First-principles data

compound  space group  case  method  remark  result
pair of neutral P and Ni atoms in vacuum  -  lowest electronic state found, the interaction energy over the bare nuclei's repulsion  scalar-relativistic r2SCAN  not checked against measurements  screening function at an interatomic distance of 0.5 Å 0.0671; screening function at an interatomic distance of 0.6 Å 0.0465; screening function at an interatomic distance of 0.7 Å 0.0313; screening function at an interatomic distance of 0.8 Å 0.0201; screening function at an interatomic distance of 0.9 Å 0.0130; screening function at an interatomic distance of 1 Å 0.00853
a-In–Ga–Zn–O with cation ratio In:Ga:Zn = 1:1:2  -  O atom (bonded to 1 In and 2 Ga; 3.29 Å from the defect) at interstitial H (charge +1; as a hydroxyl; nearest metals In at 2.5 Å, Zn at 2.5 Å, Zn at 2.5 Å, Ga at 2.9 Å and In at 3.2 Å)  r²SCAN  not checked against measurements; a learned potential made the glass; without the cell's charged background, about 0.2 eV higher per unit of positive charge; with the core hole its sign may differ  initial-state O 1s core-level binding energy shift relative to the O average in the defect-free film 0.46 eV; initial-state O 1s core-level binding energy shift relative to the same atom in the defect-free structure -0.01 eV
bare GaN(10-10)  -  -  HSE06 ΔSCF on r2SCAN+rVV10 geometries  its lab check passed, but had no case like this  E_B(N 1s) (interior site ~5 Å deep, E_vac = 0, calibrated to one experimental line) 401.79 eV
gas-phase reaction RuCp2 + H2 → RuCpH + CpH  -  -  r2SCAN-D4//PBE0-D3(BJ)  not checked against measurements; the saddle lies below the separated products; oxidative addition wasn't searched  ΔH‡ (298 K), one step, relative to separated reactants 182.2 kJ/mol
monoclinic InGaZnO4  P2/m  Pt dopant on a Ga site (Pt(Ga)), Ga and Zn ordered in rows, charge 0, spin 1/2, about Cs symmetry, nucleus: Zn with 4 O at 1.98 to 2.01 Å, 3.11 Å from the atom with the most spin, mean of 2 alike  HSE  the isotropic part lacks core polarization  isotropic hyperfine coupling constant of ⁶⁷Zn -5.88 MHz; ⁶⁷Zn anisotropic hyperfine constant b (A∥ = a + 2b) -0.79 MHz
amorphous In-Ga-Zn oxide (In:Ga:Zn = 2:1:1)  -  Ga atom (bonded to 4 O at 1.85 to 2.00 Å), defect-free, quenched sample 6  HSE06 on r2SCAN geometries  such values missed their lab check; a learned potential made the glass  NQCC C_Q for Ga-71 22.3 MHz
gaseous SiMe2Et  -  name: ethyldimethylsilicon  CCSD(T)//ωB97X-D3(BJ)  not checked against measurements  VIE 7.22 eV; adiabatic ionisation potential (AIP) 6.18 eV; vertical first electron affinity 0.40 eV; anion VDE 1.48 eV
GaMe3 adsorbed on bare monoclinic ZrO2(-111)  -  coverage 0.75 per nm², intact  rev-vdW-DF2//r2SCAN+rVV10  not checked against measurements  binding energy to the surface (negative if bound) -1.18 eV
reaction TiCp(NH)* → TiCpN* + H* on N/Ti-terminated TiN(100)  -  -  RPBE//rev-vdW-DF2  this method puts whole depositions too far uphill  reaction energy for separately adsorbed reactants and products 0.98 eV
an antiparallel bilayer of PtS2 midway between AbC AcB and AbC BaC stacking  -  at -4% biaxial strain, sites lettered from the bottom, anions in capitals  r2SCAN+rVV10  not checked against measurements  total energy minus that of the AbC AcB-stacked structure 16.27 meV per unit cell; vertical separation between the closest atomic planes of neighboring layers 3.180 Å
CHCN adsorbed on Ni/Si-terminated NiSi(010) (axes b < a < c)  -  -  rev-vdW-DF2  -  net Bader charge of the adsorbate -1.33 e; adsorption-induced work function shift Δφ for a surface area of 1.16 nm² per adsorbate -0.22 eV; highest unscaled harmonic adsorbate frequency ω_max 3111 cm⁻¹
single bromine solute atom on a substitutional site 4.3 Å below the (111) surface of rhodium  -  -  BEEF-vdW on rescaled rev-vdW-DF2 geometries  the same calculation in rev-vdW-DF2 missed its lab check on pure metals  substitutional formation energy E_f (μ_Br from gaseous HBr minus 1/2 H2, μ_Rh from bulk solid Rh) 3.22 eV
wurtzite-type GaN with yttrium substituted on 8.33% of the cation sites  -  (0001) film at +1% biaxial strain, one quasi-random Ga44Y4N48 cell, single domain  r2SCAN+rVV10  this method missed its lab check  out-of-plane d33,f of a substrate-clamped film 4.03 pm/V
amorphous In-Ga-Zn oxide (In:Ga:Zn = 4:1:1)  -  O atom (bonded to 4 In; 3.25 Å from the defect) at an O vacancy holding one H (charge +1; as H on metal; the missing O was bonded to 3 In and 1 Zn; nearest metals Zn at 1.9 Å, In at 2.1 Å, In at 2.2 Å, In at 2.4 Å and In at 3.6 Å)  LAK on r2SCAN geometries  such values missed their lab check; a learned potential made the glass  oxygen-17 quadrupolar coupling C_Q -2.82 MHz
gaseous GaMe2(AsH3)⁻  -  singlet, anion of: (arsine)dimethylgallium  PBE0-D3(BJ)//ωB97X-D3(BJ)  -  ΔE_elec(triplet − singlet) 0.60 eV
gas-phase dissociative electron attachment e⁻ + FeCpEt(CO) → FeCp(CO)⁻ + C2H5  -  -  B2GP-PLYP-D3(BJ)//ωB97X-D3(BJ)  not checked against measurements; a ground state's spin is unsure  thermochemical onset at 0 K 1.67 eV
cubic Li2PdGa  F-43m  -  r²SCAN  not checked against measurements  squared Drude plasma energy 57.7 eV²
bare Ru(0001) surface  -  ordered monolayer of the alkyne C20H38 (R-C≡CH → RCC* + ½ H2, R = octadecyl), 4.54 molecules per nm², 2 per cell  r2SCAN+rVV10 on rev-vdW-DF2 geometries  this kind of calculation missed its lab check; such changes were mostly too negative  work function shift relative to the uncoated surface -1.37 eV
V_O near the Al2O3/GaN(0001) interface  -  2.7 Å into the amorphous Al2O3 from interface 1, the Ga face, (0001), of GaN against Al2O3, at a site bonded to 3 Al  HSE  one site in one model; includes a wider rearrangement of the stack; a nearby site is lower; a lower state of another sort isn't counted; the carrier is trapped on other atoms nearby; not converged with the cell's size; a lower structure may be missing; this method missed its lab check  effective U for charge state +1 -1.14 eV
hexagonal Al3Y  P63/mmc  yttrium-on-aluminum-site plus aluminum monovacancy pair  r2SCAN + transition-state theory with r2SCAN vibrations  this method missed its lab check on diffusion in compounds  base-10 logarithm of the point-defect diffusivity (cm²/s) at 300 °C for migration within the basal plane -22.9
Si(001)-2×1 surface without adsorbates  -  band of the Ge-B stretch of BH2 bonded to Ge (one mode per cell) at the reacting site after the step BH3(g) → BH2* + H* (at neighbouring atoms of two dimers in one row (bare Si and bare Ge)), 2.4 nm² cell  r2SCAN+rVV10  not checked against measurements; this method's intensities are noisy on Si and Ge, and weak ones by twofold or more; the product may have lower forms  I_IR per cell (E ⊥ surface) 2.0 km/mol
H⁻ formation from gaseous SnHBr3 by electron-induced ion-pair dissociation, leaving SnBr3⁺  -  -  ωB97M-V//ωB97X-D3(BJ)  not checked against measurements  thermochemical onset at 0 K 10.32 eV
reaction Mo(C6H6)(CO)3* + O* → Mo(CO)3* + cyclo[CH(O)CHCHCHCHCH]* on Mo(110)  -  -  optB88-vdW//rev-vdW-DF2  this method puts whole depositions too far uphill  reaction energy for separately adsorbed reactants and products 1.30 eV
Ir(111), with a quarter layer of O in fcc hollows (2×2)  -  surface Ir atom (bonded to 9 Ir, and to O of the adsorbate; 1.2 Å below the adsorbate-free surface's top heavy atom) beside intact adsorbed EtOH, coverage 0.98 per nm²  PBEsol ΔSCF on r2SCAN+rVV10 geometries  -  Ir 4f7/2 core-level binding energy (CLBE, Fermi-level reference, aligned to one measured peak) 60.46 eV; Ir 4f7/2 binding energy shift relative to the substrate peak -0.34 eV